DFT results

compound & theory & mean longitudinal polar phonon [meV] \\
\hline
tellurite (tellurium dioxide) & r2SCAN+rVV10 and r2SCAN & 57 \\